First-principles data

DFT (r2SCAN) predicts that As4Cu3La2Ni (P-4m2) has an absorptive part of the interband relative permittivity at 3 eV of 11 and an absorptive part of the interband relative permittivity at 5 eV of 8.2.

DFT (r2SCAN) gives La3NiPd3 (Imm2) an absorptive part of the interband relative permittivity at 3 eV of 13 and an absorptive part of the interband relative permittivity at 5 eV of 6.9.

DFT (r2SCAN) predicts that EuFe2P2 (I4/mmm) has an absorptive part of the interband relative permittivity at 3 eV of 9.6 and an absorptive part of the interband relative permittivity at 5 eV of 8.9.

DFT (r2SCAN) predicts that CaGePd2 (Cmcm) has an absorptive part of the interband relative permittivity at 0.5 eV of 49, an absorptive part of the interband relative permittivity at 0.75 eV of 27, an absorptive part of the interband relative permittivity at 1 eV of 21, an absorptive part of the interband relative permittivity at 1.25 eV of 23, an absorptive part of the interband relative permittivity at 1.5 eV of 20 and an absorptive part of the interband relative permittivity at 2 eV of 15.

DFT (r2SCAN) predicts that In7SiSr2 (P-4m2) has an absorptive part of the interband relative permittivity at 3 eV of 16 and an absorptive part of the interband relative permittivity at 5 eV of 3.5.

DFT (r2SCAN) predicts that BaPd4Al8 (I4/mmm) has an absorptive part of the interband relative permittivity at 3 eV of 15 and an absorptive part of the interband relative permittivity at 5 eV of 6.7.

DFT (r2SCAN) gives BaAgZn3 (Fmm2) an absorptive part of the interband relative permittivity at 0.5 eV of 88, an absorptive part of the interband relative permittivity at 0.75 eV of 63, an absorptive part of the interband relative permittivity at 1 eV of 44, an absorptive part of the interband relative permittivity at 1.25 eV of 33, an absorptive part of the interband relative permittivity at 1.5 eV of 28 and an absorptive part of the interband relative permittivity at 2 eV of 17.

DFT (r2SCAN) gives Ge2In2Sr (P-3m1) an absorptive part of the interband relative permittivity at 0.5 eV of 10, an absorptive part of the interband relative permittivity at 0.75 eV of 3.5, an absorptive part of the interband relative permittivity at 1 eV of 2.6, an absorptive part of the interband relative permittivity at 1.25 eV of 6.3, an absorptive part of the interband relative permittivity at 1.5 eV of 12 and an absorptive part of the interband relative permittivity at 2 eV of 20.

DFT (r2SCAN) predicts that Au6Ca2Sr (Immm) has an absorptive part of the interband relative permittivity at 3 eV of 8.3 and an absorptive part of the interband relative permittivity at 5 eV of 5.7.

DFT (r2SCAN) gives ScRh2Sn (P4/mmm) an absorptive part of the interband relative permittivity at 0.5 eV of 45, an absorptive part of the interband relative permittivity at 0.75 eV of 25, an absorptive part of the interband relative permittivity at 1 eV of 14, an absorptive part of the interband relative permittivity at 1.25 eV of 14, an absorptive part of the interband relative permittivity at 1.5 eV of 19 and an absorptive part of the interband relative permittivity at 2 eV of 16.

DFT (r2SCAN) gives In (Cmcm) an absorptive part of the interband relative permittivity at 0.5 eV of 41, an absorptive part of the interband relative permittivity at 0.75 eV of 57, an absorptive part of the interband relative permittivity at 1 eV of 70, an absorptive part of the interband relative permittivity at 1.25 eV of 49, an absorptive part of the interband relative permittivity at 1.5 eV of 31 and an absorptive part of the interband relative permittivity at 2 eV of 15.

DFT (r2SCAN) predicts that Sr2Pd3AuSb4 (P-4m2) has an absorptive part of the interband relative permittivity at 3 eV of 8.0 and an absorptive part of the interband relative permittivity at 5 eV of 7.9.

DFT (r2SCAN) gives ScHfPdCu (F-43m) an absorptive part of the interband relative permittivity at 3 eV of 5.6 and an absorptive part of the interband relative permittivity at 5 eV of 9.2.

DFT (r2SCAN) predicts that Cu2Ti (I4/mmm) has an absorptive part of the interband relative permittivity at 0.5 eV of 16, an absorptive part of the interband relative permittivity at 0.75 eV of 31, an absorptive part of the interband relative permittivity at 1 eV of 35, an absorptive part of the interband relative permittivity at 1.25 eV of 32, an absorptive part of the interband relative permittivity at 1.5 eV of 27 and an absorptive part of the interband relative permittivity at 2 eV of 21.

r2SCAN+rVV10 predicts that La3MgO (Pm-3m) has an absorptive part of the interband relative permittivity at 0.5 eV of 28, an absorptive part of the interband relative permittivity at 0.75 eV of 31, an absorptive part of the interband relative permittivity at 1 eV of 23, an absorptive part of the interband relative permittivity at 1.25 eV of 21, an absorptive part of the interband relative permittivity at 1.5 eV of 22 and an absorptive part of the interband relative permittivity at 2 eV of 19.

DFT (r2SCAN) gives ZrTaCo2 (Amm2) an absorptive part of the interband relative permittivity at 3 eV of 22 and an absorptive part of the interband relative permittivity at 5 eV of 14.

DFT (r2SCAN) gives Ti3Ir2Ga (P4/mmm) an absorptive part of the interband relative permittivity at 3 eV of 21 and an absorptive part of the interband relative permittivity at 5 eV of 15.

DFT (r2SCAN) gives PdSn2Sr (Cmcm) an absorptive part of the interband relative permittivity at 3 eV of 15 and an absorptive part of the interband relative permittivity at 5 eV of 5.2.

DFT (r2SCAN) gives Ge3PdY2 (P6/mmm) an absorptive part of the interband relative permittivity at 3 eV of 16 and an absorptive part of the interband relative permittivity at 5 eV of 7.8.

DFT (r2SCAN) gives AlMg5 (P1) an absorptive part of the interband relative permittivity at 0.5 eV of 153, an absorptive part of the interband relative permittivity at 0.75 eV of 154, an absorptive part of the interband relative permittivity at 1 eV of 67, an absorptive part of the interband relative permittivity at 1.25 eV of 39, an absorptive part of the interband relative permittivity at 1.5 eV of 25 and an absorptive part of the interband relative permittivity at 2 eV of 11.

DFT (r2SCAN) gives Sc3Zn3Zr2 (Immm) an absorptive part of the interband relative permittivity at 3 eV of 14 and an absorptive part of the interband relative permittivity at 5 eV of 7.0.

DFT (r2SCAN) predicts that LaPdGa2Al (I-4m2) has an absorptive part of the interband relative permittivity at 3 eV of 12 and an absorptive part of the interband relative permittivity at 5 eV of 9.8.

DFT (r2SCAN) predicts that Hf2CuBi (P21/m) has an absorptive part of the interband relative permittivity at 0.5 eV of 30, an absorptive part of the interband relative permittivity at 0.75 eV of 30, an absorptive part of the interband relative permittivity at 1 eV of 23, an absorptive part of the interband relative permittivity at 1.25 eV of 17, an absorptive part of the interband relative permittivity at 1.5 eV of 15 and an absorptive part of the interband relative permittivity at 2 eV of 17.

DFT (r2SCAN) predicts that Nb3RhTa4 (P4/mmm) has an absorptive part of the interband relative permittivity at 3 eV of 14 and an absorptive part of the interband relative permittivity at 5 eV of 17.